Relaxed structures from a DFT study of Mg on Hf's site next to Sn on Hf's site in HfO2 (P21/c)

They can include metastable forms, forms that only their symmetry keeps from distorting, and reference structures, such as a clean host or a free molecule. Many lattices were held, and may come from another functional. Learned potentials proposed many of the starting structures, and made any amorphous part.

A supercell with the defect (46 Hf, 1 Mg, 96 O and 1 Sn atoms, charge -1, net moment 1 μB), relaxed in HSE06:
144
Lattice="-4.2489 10.3633 -5.2169 4.2489 10.3633 5.2169 11.0918 -5.1816 -5.2374" pbc="T T T"
Hf 7.629 5.438 -8.955
O 6.157 6.533 -7.964
O 6.661 3.862 -7.739
O 6.641 9.031 -7.727
O 8.47 6.055 -7.083
O 8.473 0.868 -7.039
O 3.368 6.057 -7.038
O 8.476 11.231 -7.043
Hf 5.062 4.966 -6.75
Hf 5.079 10.144 -6.755
Hf 7.318 2.383 -6.326
Hf 2.163 7.573 -6.281
Hf 7.313 7.561 -6.312
O 9.051 3.485 -6.075
O 9.023 -1.706 -6.039
O 3.903 3.463 -6.027
O 3.922 8.641 -6.033
O 9.024 8.643 -6.031
O -1.241 8.694 -6.028
O 10.837 -3.909 -5.352
O 0.673 6.383 -5.358
O 5.75 6.435 -5.351
O 10.861 6.403 -5.362
O 10.804 11.618 -5.359
O 5.746 1.263 -5.349
O 10.844 1.257 -5.337
O 0.609 11.62 -5.335
O 5.733 11.611 -5.34
O 6.213 3.926 -5.118
O 1.157 9.108 -5.131
O 6.228 9.103 -5.115
O 8.051 1.741 -4.451
O 2.962 6.889 -4.43
O 8.058 6.892 -4.443
O -2.153 11.997 -4.437
O 2.925 12.063 -4.433
O 8.036 12.084 -4.424
Hf 9.745 -2.338 -4.166
Mg -0.462 7.817 -4.249
Hf 9.759 13.157 -4.161
Hf 4.645 2.812 -4.139
Hf 9.779 2.81 -4.139
Hf 4.653 7.985 -4.149
Hf 9.767 7.995 -4.147
Hf -0.461 13.168 -4.142
Hf 4.631 13.162 -4.14
Hf 6.862 0.236 -3.709
Hf 11.99 0.222 -3.714
Hf 1.739 5.429 -3.693
Hf 6.875 5.394 -3.704
Hf 11.988 5.382 -3.701
Hf 1.73 10.521 -3.709
Hf 6.866 10.577 -3.697
Hf 11.998 10.599 -3.723
Hf 6.871 15.768 -3.697
O 8.586 -0.848 -3.43
O 3.467 4.301 -3.407
O 8.591 4.309 -3.423
O -1.689 9.408 -3.435
O 3.472 9.476 -3.411
O 8.587 9.489 -3.424
O 3.472 14.663 -3.414
O 8.596 14.678 -3.425
O 5.314 1.347 -2.736
O 10.424 1.341 -2.734
O 0.228 6.509 -2.691
O 5.319 6.518 -2.736
O 10.424 6.513 -2.748
O 0.161 11.701 -2.731
O 5.307 11.698 -2.73
O 10.418 11.709 -2.734
O 5.308 16.884 -2.741
O 5.786 -1.331 -2.518
O 0.673 3.834 -2.499
O 10.886 3.848 -2.479
O 5.787 3.854 -2.502
O 5.784 9.031 -2.505
O 10.883 9.02 -2.505
O 0.674 14.202 -2.503
O 5.786 14.211 -2.495
O 0.695 9.149 -2.376
O 2.512 0.895 -1.834
O 7.622 0.884 -1.833
O 2.531 6.084 -1.819
O 7.623 6.06 -1.826
O 12.731 6.052 -1.823
O 7.617 11.234 -1.822
O 2.523 11.264 -1.828
O 2.517 16.422 -1.826
Hf 4.214 -0.252 -1.5
Hf -0.874 5 -1.548
Hf 4.207 4.969 -1.539
Hf 9.329 4.964 -1.53
Hf 4.206 10.142 -1.532
Hf 9.338 10.15 -1.539
Sn -0.881 10.196 -1.534
Hf -0.888 15.332 -1.528
Hf 4.234 15.328 -1.521
Hf 1.328 2.368 -1.099
Hf 6.431 2.365 -1.086
Hf 11.545 2.369 -1.091
Hf 1.298 7.576 -1.104
Hf 6.443 7.558 -1.091
Hf 11.559 7.56 -1.105
Hf 1.346 12.733 -1.093
Hf 6.431 12.732 -1.084
Hf 1.371 17.921 -1.05
O 3.025 3.472 -0.79
O 8.148 3.464 -0.807
O 13.253 3.461 -0.818
O 3.047 8.648 -0.794
O 8.16 8.648 -0.814
O 3.041 13.833 -0.796
O 4.885 6.435 -0.123
O 9.995 6.439 -0.134
O 4.871 11.606 -0.115
O 0.246 3.928 0.115
O 5.343 3.921 0.109
O 10.454 3.922 0.117
O 5.36 9.097 0.11
O 10.467 9.115 0.099
O 0.237 14.28 0.112
O 5.352 14.259 0.12
O 0.206 19.491 0.11
O 0.256 9.069 0.198
O 2.078 6.884 0.79
O 7.195 6.893 0.782
O 12.295 6.91 0.784
O 2.058 12.078 0.798
O 7.19 12.069 0.781
O 2.015 17.241 0.784
Hf 3.789 7.977 1.077
Hf 8.905 7.995 1.073
Hf 3.786 13.17 1.085
Hf 6.013 5.4 1.521
Hf 6.013 10.569 1.526
O 2.594 4.281 1.815
O 2.608 9.478 1.817
O 7.726 9.484 1.798
O 2.613 14.669 1.808
O 4.444 6.499 2.484
O 4.436 11.692 2.496
O 4.912 9.027 2.717
Hf 3.352 10.132 3.682
